Calculated properties

B2PSb (space group R3m, No. 160), -1.5% uniaxial strain along [0001]
functional: PBE+D3
electron band mass: 0.32 m0

wurtzite beryllium monoxide (space group P6_3mc, No. 186)
functional: LDA (VWN)
electron band mass: 0.62 m0

BAlN2 (space group P-4m2, No. 115)
functional: DFT-PBE
electron band mass: 0.42 m0

ScGaN2 (space group P3m1, No. 156), +1% biaxial strain in the (0001) plane
functional: DFT-r2SCAN
electron band mass: 0.21 m0

delafossite silver indium oxide
functional: DFT-PBE
remark: doubtful: the gap is so narrow that the bands may be inverted
electron band mass: 0.27 m0

GaP (gallium monophosphide), +1.5% biaxial strain in the (001) plane
functional: DFT-PBE
remark: doubtful: the k-points may have missed a band edge, or a crossing of bands
electron band mass: 0.32 m0
expt.: GaP (F-43m): electron mass = 0.25 m_e (n-type, cyclotron mass, B along [100], pulsed-field cyclotron resonance)

Rb2NaRhF6 (space group Fm-3m, No. 225)
functional: LDA (VWN)
electron band mass: 1.81 m0

rutile tin(IV) oxide (space group P4_2/mnm, No. 136), -1.5% biaxial strain in the (001) plane
functional: DFT-PBE
electron band mass: 0.17 m0
expt.: unstrained SnO2 (rutile, P42/mnm): electron mass = 0.24 m_e

cubic boron monoarsenide, +1.6% biaxial strain in the (111) plane
functional: DFT-PBE
electron band mass: 0.30 m0

ceria (ceric oxide) (space group Fm-3m, No. 225), +1.5% biaxial strain in the (001) plane, other dimensions held
functional: DFT-r2SCAN
remark: doubtful
electron band mass: 3.47 m0

GaAl2BN4 (space group I-42m), +1.6% biaxial strain in the (100) plane
functional: rVV10
electron band mass: 0.42 m0

CaF2 (calcium difluoride) (space group Fm-3m, No. 225)
functional: DFT-PBE
electron band mass: 0.56 m0

Ca3NSb (space group Pm-3m), -1% biaxial strain in the (111) plane
functional: DFT-PBE
electron band mass: 0.14 m0

K2NiF4-type dibarium stannate
functional: WC
electron band mass: 0.38 m0

wurtzite AlN (space group P63mc), +2% biaxial strain in the (0001) plane, other dimensions held
functional: DFT-PBEsol
electron band mass: 0.28 m0

InCl (space group Cmcm)
functional: DFT-PBEsol
electron band mass: 0.22 m0